Computed values

HSEsol run on CuLi5O4 in C2/m, monoclinic, (100) facet, 8.9 Å thick film finished: computed band gap = 2.4 eV
rVV10 run on RhPoBr in C2/m, monoclinic, atomically thin sheet, 2-layer stack finished: cleavage energy = 0.5 J/m²
DFT-PBEsol run on YKFr2Br6 in Fm-3m, cubic, neutral antisite K on the Fr sublattice, 40 atoms per supercell finished: computed widest gap near the Fermi level = 4.042 eV, computed gap between filled and empty levels = 4.042 eV
rev-vdW-DF2 run on Zr3HfN2 in Amm2, orthorhombic finished: computed band gap = 0.0 eV
BEEF-vdW run on half-Heusler TiRhSb in F-43m finished: bulk modulus = 135 GPa
PET-OMAD-S (machine-learned potential) run on Ag8Cu in P-31m, neutral Cu-on-Ag antisite (next to 9 Ag and 3 Cu), 27-atom cell, Cu-rich finished: defect formation energy = 0.3 eV
r2SCAN+rVV10 run on ZnRhTi in P-3m1, trigonal, (11-20) facet, 8.7 Å thick film finished: work function = 4.3 eV
LDA+U run on NpCl3 in P6_3/m, hexagonal finished: largest spin moment on one atom = 4.025 μB
MS-B86bl run on NiTaSi in R-3m, rhombohedral, (11-20) facet, 3.9 Å thick film (remark: doubtful: it includes the strain energy of another functional's geometry) finished: surface energy = 2.0 J/m²
PBE0 run on AuKRbP in Amm2, orthorhombic, neutral Au monovacancy, 32 atoms per supercell finished: net spin moment of the cell = 1 μB, largest spin moment on one atom = 0.192 μB
DFT-r2SCAN run on YNiO3 in Pnma, (100) surface, 5.5 Å film finished: electron affinity = 5.5 eV
PET-OMat-S (machine-learned potential) run on Cd8S5Te3 in Cm, monoclinic, P-for-S substitution (site 5 of 5), site fraction 1/10 finished: substitution energy = 1.6 eV
DFT (LDA) run on Li6NCl3 in P-3m1, (11-20) surface, 7.2 Å film finished: ionization potential = 3.8 eV
BLYP run on Zn12CuAg3 in P4/mmm, tetragonal finished: density of states within about 0.4 eV of the Fermi level = 0.293 states/eV per atom
DFT-HSE06 run on CoPtO2 delafossite, vanadium-for-Pt substitution, site fraction 1/7 finished: density of states within about 0.4 eV of the Fermi level = 0.099 states/eV per atom, spin polarisation near the Fermi level = 25.36 %, net spin moment of the cell = 2.184 μB, largest spin moment on one atom = 1.821 μB
BEEF-vdW run on VFePt2 in Pmmn, (100) surface, 8.6 Å film (remark: doubtful) finished: work function = 5.1 eV